Calculated properties

crystal	space group	functional	result	experiment
rock-salt ZnO	Fm-3m	DFT (r2SCAN)	ρ_calc 6.96 g/cc; formation energy ΔEcp relative to the most competing phases 103 meV/atom; cohesion energy 3.69 eV/atom	density 6.91 g/cm³ (rock salt); ZnO (hexagonal, P63mc): cohesive energy 3.7563 eV per atom (0 K)
CaYZnGaAs₂O₂	R3m	r2SCAN+rVV10	ρ_calc 5.08 g/cc; formation energy ΔEcp relative to the most competing phases 117 meV/atom; cohesion energy 4.77 eV/atom	-
CsAlSb4	Pnma	r2SCAN+rVV10	ρ_calc 5.01 g/cc; formation energy ΔEcp relative to the most competing phases -32 meV/atom; cohesion energy 2.95 eV/atom	-
In₄C₆Te₅	P3	r2SCAN+rVV10	ρ_calc 5.28 g/cc; formation energy ΔEcp relative to the most competing phases 20 meV/atom; cohesion energy 4.86 eV/atom	-
NaBiTeSe	R3m	r2SCAN+rVV10	ρ_calc 6.24 g/cc; formation energy ΔEcp relative to the most competing phases 6 meV/atom; cohesion energy 2.96 eV/atom	-
ErHgSn	P63mc	DFT (r2SCAN)	ρ_calc 11.03 g/cc; formation energy ΔEcp relative to the most competing phases 101 meV/atom; total DOS at the Fermi energy 0.34 per eV per atom	-
Sc-Mg-Zn compound Sc₆Mg₂Zn	I4/mmm	DFT (LDA)	ρ_calc 3.34 g/cc; formation energy ΔEcp relative to the most competing phases 35 meV/atom; total DOS at the Fermi energy 1.75 per eV per atom	-
hafnium molybdenum boride HfMoB₄	P6/mmm	DFT (r2SCAN)	ρ_calc 9.48 g/cc; formation energy ΔEcp relative to the most competing phases 102 meV/atom; cohesion energy 6.78 eV/atom; total DOS at the Fermi energy 0.35 per eV per atom	-